Simulation summary

- reaction Mo(Cp)* + O* → Mo(cyclo[CCHCHCHCH])* + OH* on Mo(110): r2SCAN+rVV10//rev-vdW-DF2 (remark: the same calculation in rev-vdW-DF2 missed its lab check; the barrier may be far too high, as the path may not begin at the reactant's lowest pose) activation barrier from the separately adsorbed reactants 1.57 eV
- reaction Ru(tmm)(CO)3* + O* → Ru(tmm)(CO)2* + CO2* on Ru(0001) precovered with 5.0 O per nm², 1.59 nm² cell, tmm: trimethylenemethane: RPBE//rev-vdW-DF2 activation barrier from the separately adsorbed reactants 1.33 eV
- surface step Rh(CH2CHCH2)* + O* → Rh(CH2CHCH)* + OH* on the (111) face of rhodium: RPBE//rev-vdW-DF2 activation barrier from the separately adsorbed reactants 1.65 eV
- reaction MoF6* + SiH3* → MoF5* + SiH3F* on Si-terminated hexagonal MoSi2(10-11): optB88-vdW//rev-vdW-DF2 (remark: the same calculation in rev-vdW-DF2 missed its lab check; the surface itself rearranges; only an estimate, as no saddle converged; further bonds break past the saddle) activation barrier from the separately adsorbed reactants 1.83 eV
- step CpTiCl3 + Al(CH3)2 -> CpTiCl2 + Al(CH3)2Cl (all species adsorbed) on Al-terminated gamma-TiAl(110): RPBE//rev-vdW-DF2 (remark: may include the slab's own magnetism; only an estimate, as no saddle converged) activation barrier from the separately adsorbed reactants 0.33 eV
- the reaction TaBr2* + H* → TaBr* + HBr* on Si-terminated TaSi2(10-12): rev-vdW-DF2 (remark: this method missed its lab check) activation barrier from the separately adsorbed reactants 1.55 eV
- surface step IrF6* + H* → IrF5* + HF* on the (111) face of iridium: r2SCAN+rVV10//rev-vdW-DF2 (remark: the same calculation in rev-vdW-DF2 missed its lab check; the saddle is only one stage's, and another may be higher; DFT didn't follow the whole path) activation barrier from the separately adsorbed reactants 1.02 eV
- the reaction CHCHCHO* + O* → CCHCHO* + OH* on Cu(111): rev-vdW-DF2 (remark: this method missed its lab check) activation barrier from the separately adsorbed reactants 0.95 eV
- AlH3I* + ScI2* → AlH2I* + ScHI2* step on the (111) surface of Al3Sc with mixed Al/Sc termination: r2SCAN+rVV10//rev-vdW-DF2 (remark: the same calculation in rev-vdW-DF2 missed its lab check; a pose with a barely broken bond is lower; the barrier may be too low, as DFT didn't follow the whole path; a lower minimum lies just before the saddle; the top lies below the separated reactants or products) activation barrier from the separately adsorbed reactants -0.75 eV
- reaction TiBr* + H* → Ti* + HBr* on Si-terminated C49-TiSi2(021) (axes a < c < b): r2SCAN+rVV10//rev-vdW-DF2 (remark: the same calculation in rev-vdW-DF2 missed its lab check; only an estimate, as no saddle converged) activation barrier from the separately adsorbed reactants 2.63 eV
- surface step CHCHCHCHC* + O* → CHCCHCHC* + OH* on the (110) face of tungsten: RPBE//rev-vdW-DF2 activation barrier from the separately adsorbed reactants 1.63 eV
- the reaction TiF4* + AlI3* → AlFI3* + TiF3* on Al-terminated Al3Ti(110): optB88-vdW//rev-vdW-DF2 (remark: the same calculation in rev-vdW-DF2 missed its lab check; only an estimate, as no saddle converged; further bonds break past the saddle) activation barrier from the separately adsorbed reactants 2.33 eV